Calculated properties

| Formula | Symmetry | Functional | Remark | Highest Γ-point phonon frequency [1/cm] |
|---|---|---|---|---|
| WCsF7 | Pa-3 | r2SCAN | without LO-TO splitting | 698 |